{"compound": "Hf2PdSi2", "space_group": "C2/m", "method": "DFT (r2SCAN)", "density of states within about 0.2 eV of the Fermi energy [states/eV per atom]": 0.374, "VRH shear modulus G [GPa]": 86.86, "isotropic Young's modulus in the Voigt–Reuss–Hill (VRH) scheme [GPa]": 222.9, "Voigt-Reuss-Hill Poisson ratio ν_VRH": 0.283, "aggregate compressional wave velocity V_P [km s⁻¹]": 5.250, "transverse wave speed c_T in a polycrystalline solid [km s⁻¹]": 2.887}
{"compound": "CrRu2Pt6", "space_group": "C2/m", "method": "DFT (r2SCAN)", "remark": "not the ground state; doubtful", "density of states within about 0.2 eV of the Fermi energy [states/eV per atom]": 1.090, "degree of spin polarisation around E_F [%]": 11.28, "maximum site-projected spin moment [μ_B]": 3.021}
{"compound": "CuHfPd2", "space_group": "P4/mmm", "method": "BEEF-vdW", "density of states within about 0.2 eV of the Fermi energy [states/eV per atom]": 0.336, "avg. Fermi velocity v_F [10⁵ m/s]": 6.118, "E − E(I4/mmm) [meV/atom]": 58.39}
{"compound": "Hf4NbN4", "space_group": "I4/m", "system": "at 20 GPa", "method": "revTPSS", "density of states within about 0.2 eV of the Fermi energy [states/eV per atom]": 0.309}
{"compound": "CaIrPb2", "space_group": "Cmcm", "system": "(001)-plane biaxial strain: -2%", "method": "DFT (PBEsol)", "density of states within about 0.2 eV of the Fermi energy [states/eV per atom]": 0.500, "strain energy [meV/atom]": 4.490, "average in-plane stress (σ_xx + σ_yy)/2 (tensile > 0) [GPa]": -1.545}
{"compound": "I2PdTe", "space_group": "P21/m", "system": "applied [100]–[010] shear of +2.25%", "method": "DFT (LDA)", "remark": "doubtful: this method may have relaxed the cell to another structure than the given one", "density of states within about 0.2 eV of the Fermi energy [states/eV per atom]": 0.146}
{"compound": "FeMn5", "space_group": "P4/mmm", "method": "DFT (PBEsol)", "remark": "doubtful", "density of states within about 0.2 eV of the Fermi energy [states/eV per atom]": 1.305, "degree of spin polarisation around E_F [%]": -10.36, "maximum site-projected spin moment [μ_B]": 1.233}
{"compound": "In2Si5", "space_group": "R-3m", "method": "DFT (LDA)", "remark": "doubtful", "density of states within about 0.2 eV of the Fermi energy [states/eV per atom]": 0.380}
{"compound": "CuZn2Ge", "space_group": "P63/mmc", "system": "on the lattice of IrZn2Ge", "method": "DFT (PBEsol)", "density of states within about 0.2 eV of the Fermi energy [states/eV per atom]": 0.315}
{"compound": "Fe6GaGe2", "space_group": "P-62m", "method": "DFT (r2SCAN)", "remark": "doubtful: it relaxed to a cell whose proportions differ from the given one's by over 8%", "density of states within about 0.2 eV of the Fermi energy [states/eV per atom]": 0.476, "degree of spin polarisation around E_F [%]": -54.26, "maximum site-projected spin moment [μ_B]": 2.756}
{"compound": "1T-platinum diselenide", "system": "under uniaxial strain of -1% in the [11-20] direction", "method": "r²SCAN+rVV10", "density of states within about 0.2 eV of the Fermi energy [states/eV per atom]": 0.141}
{"compound": "Al5Cu3Pt2", "space_group": "P4/mmm", "system": "+3.6% strain along the [110] axis, no transverse cell relaxation", "method": "DFT (r2SCAN)", "density of states within about 0.2 eV of the Fermi energy [states/eV per atom]": 0.266, "strain energy [meV/atom]": 9.487, "σ_uniaxial (tensile > 0) [GPa]": 6.501}
{"compound": "Au2In3Sb5", "space_group": "C2/m", "method": "TM", "density of states within about 0.2 eV of the Fermi energy [states/eV per atom]": 0.506}
{"compound": "Nb6AlGa", "space_group": "Pm-3", "method": "DFT (LDA)", "density of states within about 0.2 eV of the Fermi energy [states/eV per atom]": 1.480}
{"compound": "Pt2Se3TaTe3", "space_group": "Cm", "system": "at 4 GPa", "method": "DFT (LDA)", "remark": "doubtful: the average over energy may be far from the value at the Fermi level itself, and can even change the other way", "density of states within about 0.2 eV of the Fermi energy [states/eV per atom]": 0.495}
{"compound": "Pd2CdIn5", "space_group": "Amm2", "system": "at 1 GPa", "method": "MGGAC", "density of states within about 0.2 eV of the Fermi energy [states/eV per atom]": 0.307}
{"compound": "Mn2O5Sr3", "space_group": "Immm", "method": "SCAN+rVV10", "density of states within about 0.2 eV of the Fermi energy [states/eV per atom]": 0.127, "degree of spin polarisation around E_F [%]": 16.13, "maximum site-projected spin moment [μ_B]": 3.356}
{"compound": "PdNi2In", "space_group": "I-4m2", "method": "DFT (LDA)", "density of states within about 0.2 eV of the Fermi energy [states/eV per atom]": 1.233, "avg. Fermi velocity v_F [10⁵ m/s]": 2.175}
{"compound": "AsSc4Se4", "space_group": "C2/m", "method": "HSEsol", "density of states within about 0.2 eV of the Fermi energy [states/eV per atom]": 0.211}
{"compound": "Fe2Se4Sr", "space_group": "I4/m", "system": "(001) plane strained biaxially by +2.4%, remaining dimensions unchanged", "method": "hybrid DFT (HSE06)", "density of states within about 0.2 eV of the Fermi energy [states/eV per atom]": 0.242, "degree of spin polarisation around E_F [%]": 100, "maximum site-projected spin moment [μ_B]": 2.880}
{"compound": "CsCl-type yttrium arsenide", "method": "hybrid DFT (HSE06)", "density of states within about 0.2 eV of the Fermi energy [states/eV per atom]": 0.283, "avg. Fermi velocity v_F [10⁵ m/s]": 4.560}
{"compound": "CSnTi2", "space_group": "P63/mmc", "system": "cell parameters taken from Ti2CGe", "method": "DFT (PBEsol)", "density of states within about 0.2 eV of the Fermi energy [states/eV per atom]": 0.392}
{"compound": "GaNiW6", "space_group": "Pm-3", "system": "(110) plane strained biaxially by +3.6%, remaining dimensions unchanged", "method": "hybrid DFT (HSE06)", "density of states within about 0.2 eV of the Fermi energy [states/eV per atom]": 0.345}
{"compound": "Sr2RuPdZn", "space_group": "Imm2", "method": "DFT (r2SCAN)", "density of states within about 0.2 eV of the Fermi energy [states/eV per atom]": 0.566}